DFT results

Os3PaSc2 (P-3m1, #164); DFT (r2SCAN); colour CIELAB (L*) 78; colour CIELAB (a*) -1; colour CIELAB (b*) 0.00; colour CIELAB (C*) 1
DyPd2Ge (Pnma); DFT (r2SCAN); colour CIELAB (L*) 78; colour CIELAB (a*) -2; colour CIELAB (b*) 6; colour CIELAB (C*) 7